Calculated properties

1. Ru₂TiGe (P4/mmm, No. 123): r2SCAN resistivity times mean free path along worst axis 159 ×10⁻¹⁶ Ω m²